Simulation summary

- low-k organosilicate glass (SiCOH) with a 2:3 CH3:Si ratio (Si27C18O45H54 supercell), one N2 molecule, single-cell bottleneck, center-to-nearest-atom distance 1.9 Å in the pristine glass, closest approach 2.29 Å between N and H: transition-state theory on r²SCAN+rVV10 (remark: not checked against measurements; the glass is a bond-switching model; uncertain by an order of magnitude or more; a real film may be far more permeable) decimal logarithm of the permeability P (mol m⁻¹ s⁻¹ Pa⁻¹) of that simulation cell in the dilute-gas limit at 25 °C -24.6, decimal logarithm of the permeability P (mol m⁻¹ s⁻¹ Pa⁻¹) of that simulation cell in the dilute-gas limit at 200 °C -20.9, decimal logarithm of the permeability P (mol m⁻¹ s⁻¹ Pa⁻¹) of that simulation cell in the dilute-gas limit at 400 °C -19.0
- SiO2 (amorphous), one H2O molecule: transition-state theory on r²SCAN on r²SCAN+rVV10 geometries (remark: the same calculation in r2SCAN+rVV10 missed its lab check on average over such films; a learned potential made the glass; uncertain by an order of magnitude or more; a real film may be far more permeable; in some cells what the saddle joins is unconfirmed, or the barrier is only a lower bound for its path, or the gas only turns or shifts at the saddle, or one of the path's saddles is unconfirmed, so the barrier may be too low, or the top is approximate, as no saddle converged, or a lower path may be missing) base-10 logarithm of the dilute-gas permeability P in mol/(m s Pa) at 200 °C, median across 5 cells -19.5, base-10 logarithm of the dilute-gas permeability P in mol/(m s Pa) at 400 °C, median across 5 cells -18.1, base-10 logarithm of the dilute-gas permeability P in mol/(m s Pa) at 900 °C, median across 5 cells -16.6
- Si4O5N2 (amorphous), one He atom, passing through a ring of 6 Si, 3 N and 3 O at one periodic cell's bottleneck, centred 2.04 Å from the nearest atom of the undisturbed structure, closest contact 2.27 Å between He of the gas and O of the glass: transition-state theory on r²SCAN+rVV10 (remark: not checked against measurements; a learned potential made the glass; uncertain by an order of magnitude or more; a real film may be far more permeable) decimal logarithm of the permeability P (mol m⁻¹ s⁻¹ Pa⁻¹) of that simulation cell in the dilute-gas limit at 25 °C -18.9, decimal logarithm of the permeability P (mol m⁻¹ s⁻¹ Pa⁻¹) of that simulation cell in the dilute-gas limit at 200 °C -16.7, decimal logarithm of the permeability P (mol m⁻¹ s⁻¹ Pa⁻¹) of that simulation cell in the dilute-gas limit at 400 °C -15.5, decimal logarithm of the permeability P (mol m⁻¹ s⁻¹ Pa⁻¹) of that simulation cell in the dilute-gas limit at 900 °C -14.3
- B- and P-doped silica glass with B:P:Si = 3:2:14 (simulated as Si28B6P4O75), one NH3 molecule, passing through a ring of 9 Si, 1 P and 10 O at one periodic cell's bottleneck, centred 2.12 Å from the nearest atom of the undisturbed structure, closest contact 1.93 Å between H of the gas and O of the glass: transition-state theory on r²SCAN+rVV10 (remark: not checked against measurements; the glass is a bond-switching model; a lower path may be missing; uncertain by an order of magnitude or more; a real film may be far more permeable) decimal logarithm of the permeability P (mol m⁻¹ s⁻¹ Pa⁻¹) of that simulation cell in the dilute-gas limit at 200 °C -22.7, decimal logarithm of the permeability P (mol m⁻¹ s⁻¹ Pa⁻¹) of that simulation cell in the dilute-gas limit at 400 °C -20.6, decimal logarithm of the permeability P (mol m⁻¹ s⁻¹ Pa⁻¹) of that simulation cell in the dilute-gas limit at 900 °C -18.3
- organosilicate glass (SiCOH) with 25% of its bridges as Si-CH2-Si (Si32C16O48H32 model), one H2O molecule: transition-state theory on r²SCAN+rVV10 (remark: not checked against measurements; the glass is a bond-switching model; may hold only below about 10^4 Pa; uncertain by an order of magnitude or more; a real film may be far more permeable) base-10 logarithm of the dilute-gas permeability P in mol/(m s Pa) at 25 °C, median across 5 cells -16.1
- hydrogen-containing amorphous carbon (36 at.% H, cell formula C96H54), one N2 molecule: transition-state theory on rev-vdW-DF2 on r²SCAN+rVV10 geometries (remark: not checked against measurements; the glass is a bond-switching model; for the intact gas, which may also react with the glass; uncertain by an order of magnitude or more; a real film may be far more permeable) base-10 logarithm of the dilute-gas permeability P in mol/(m s Pa) at 25 °C, median across 5 cells -47.7, base-10 logarithm of the dilute-gas permeability P in mol/(m s Pa) at 200 °C, median across 5 cells -35.7, base-10 logarithm of the dilute-gas permeability P in mol/(m s Pa) at 400 °C, median across 5 cells -29.5
- amorphous SiOCN with 11 at.% H (Si40O40N18C10H14 model), one N2 molecule, at one cell's bottleneck, in a ring of 9 Si, 2 C, 4 N and 3 O atoms, centred 1.93 Å from the nearest atom of the undisturbed glass, closest contact N to H 2.42 Å: transition-state theory on r²SCAN+rVV10 (remark: not checked against measurements; the glass is a bond-switching model; for the intact gas, which may also react with the glass; uncertain by an order of magnitude or more; a real film may be far more permeable) decimal logarithm of the permeability P (mol m⁻¹ s⁻¹ Pa⁻¹) of that simulation cell in the dilute-gas limit at 25 °C -34.2, decimal logarithm of the permeability P (mol m⁻¹ s⁻¹ Pa⁻¹) of that simulation cell in the dilute-gas limit at 200 °C -27.2, decimal logarithm of the permeability P (mol m⁻¹ s⁻¹ Pa⁻¹) of that simulation cell in the dilute-gas limit at 400 °C -23.6
- a-SiN:H with 20 at.% H (Si44N62H26 model), one NH3 molecule, closest guest–host pair H···N at 1.49 Å, in one cell's bottleneck, bounded by a ring of 6 Si plus 6 N and centred 2.03 Å from the nearest atom of the glass without the guest: transition-state theory on r²SCAN+rVV10 (remark: not checked against measurements; the glass is a bond-switching model; for the intact gas, which may also react with the glass; a lower path may be missing; uncertain by an order of magnitude or more; a real film may be far more permeable) decimal logarithm of the permeability P (mol m⁻¹ s⁻¹ Pa⁻¹) of that simulation cell in the dilute-gas limit at 200 °C -36.3, decimal logarithm of the permeability P (mol m⁻¹ s⁻¹ Pa⁻¹) of that simulation cell in the dilute-gas limit at 400 °C -30.4
- hydrogenated amorphous silicon carbonitride (SiCN:H) with 21% H (modelled as Si46N32C26H28), one HCl molecule: transition-state theory on PBE0-D3(BJ) on r²SCAN+rVV10 geometries (remark: not checked against measurements; the glass is a bond-switching model; for the intact gas, which may also react with the glass; may be too low, as a cell with no path isn't counted; uncertain by an order of magnitude or more; a real film may be far more permeable) log10 of the permeability in mol/(m s Pa) (dilute gas, 200 °C, median from one cell) -23.6, log10 of the permeability in mol/(m s Pa) (dilute gas, 400 °C, median from one cell) -21.0
- methylated silica glass (SiCOH) with equal numbers of methyl groups and Si atoms (simulation cell Si22C22O33H66), one triplet O2 molecule, single-cell bottleneck, center-to-nearest-atom distance 1.83 Å in the pristine glass, closest approach 2.51 Å between O and H: transition-state theory on r²SCAN+rVV10 (remark: not checked against measurements; the glass is a bond-switching model; the search can miss sites where the gas takes an electron or reacts; the top is approximate, as no saddle converged; uncertain by an order of magnitude or more; a real film may be far more permeable) decimal logarithm of the permeability P (mol m⁻¹ s⁻¹ Pa⁻¹) of that simulation cell in the dilute-gas limit at 25 °C -14.8, decimal logarithm of the permeability P (mol m⁻¹ s⁻¹ Pa⁻¹) of that simulation cell in the dilute-gas limit at 200 °C -14.5, decimal logarithm of the permeability P (mol m⁻¹ s⁻¹ Pa⁻¹) of that simulation cell in the dilute-gas limit at 400 °C -14.3
- amorphous SiO2 with one OH group to six Si (modelled as Si36O75H6), one NH3 molecule: transition-state theory on PBE0-D3(BJ) on r²SCAN+rVV10 geometries (remark: not checked against measurements; the glass is a bond-switching model; uncertain by an order of magnitude or more; a real film may be far more permeable; in some cells what the saddle joins is unconfirmed, or the barrier is only a lower bound for its path, or a lower path may be missing, or one of the path's saddles is unconfirmed, so the barrier may be too low) base-10 logarithm of the dilute-gas permeability P in mol/(m s Pa) at 200 °C, median across 5 cells -20.2, base-10 logarithm of the dilute-gas permeability P in mol/(m s Pa) at 400 °C, median across 5 cells -19.0
- Nb2O5 (amorphous), one H2 molecule, closest guest–host pair H···O at 2.04 Å, in one cell's bottleneck, bounded by a ring of 6 Nb plus 6 O and centred 2.03 Å from the nearest atom of the glass without the guest: transition-state theory on r²SCAN+rVV10 (remark: not checked against measurements; a learned potential made the glass; uncertain by an order of magnitude or more; a real film may be far more permeable) decimal logarithm of the permeability P (mol m⁻¹ s⁻¹ Pa⁻¹) of that simulation cell in the dilute-gas limit at 25 °C -28.9, decimal logarithm of the permeability P (mol m⁻¹ s⁻¹ Pa⁻¹) of that simulation cell in the dilute-gas limit at 200 °C -23.2, decimal logarithm of the permeability P (mol m⁻¹ s⁻¹ Pa⁻¹) of that simulation cell in the dilute-gas limit at 400 °C -20.3
- hydrogenated amorphous silicon, with 10% H (modelled as H12Si108), one H2 molecule, at one cell's bottleneck, in a ring of 12 Si atoms, centred 1.46 Å from the nearest atom of the undisturbed glass, closest contact H to H 1.70 Å: transition-state theory on r²SCAN+rVV10 (remark: not checked against measurements; a learned potential made the glass; for the intact gas, which may also react with the glass; uncertain by an order of magnitude or more; a real film may be far more permeable) decimal logarithm of the permeability P (mol m⁻¹ s⁻¹ Pa⁻¹) of that simulation cell in the dilute-gas limit at 25 °C -32.0, decimal logarithm of the permeability P (mol m⁻¹ s⁻¹ Pa⁻¹) of that simulation cell in the dilute-gas limit at 200 °C -25.0, decimal logarithm of the permeability P (mol m⁻¹ s⁻¹ Pa⁻¹) of that simulation cell in the dilute-gas limit at 400 °C -21.5
- hydrogenated a-SiC containing 42 atom % H (Si40C44H60 supercell), one CH4 molecule, bottleneck geometry for a single cell: centre to nearest atom of the empty glass 1.52 Å, shortest guest–glass separation H···H 1.77 Å: transition-state theory on r²SCAN+rVV10 (remark: not checked against measurements; the glass is a bond-switching model; a lower path may be missing; uncertain by an order of magnitude or more; a real film may be far more permeable) decimal logarithm of the permeability P (mol m⁻¹ s⁻¹ Pa⁻¹) of that simulation cell in the dilute-gas limit at 25 °C -41.6, decimal logarithm of the permeability P (mol m⁻¹ s⁻¹ Pa⁻¹) of that simulation cell in the dilute-gas limit at 200 °C -31.9, decimal logarithm of the permeability P (mol m⁻¹ s⁻¹ Pa⁻¹) of that simulation cell in the dilute-gas limit at 400 °C -26.9